When BeZn2Se2Te (P3m1) (+0.75% biaxial strain in the (10-10) plane) is calculated with TM, the orientationally averaged effective hole mass (harmonic average) is 0.332 m_0. When Ba2NiAl (R3m) is calculated with PET-OMat-S (machine-learned potential), the elastic tensor component C11 is 21.53 GPa, the elastic tensor component C12 is 15.35 GPa, the elastic tensor component C13 is 0.59 GPa, the elastic tensor component C33 is 4.36 GPa and the elastic tensor component C44 is -7.27 GPa.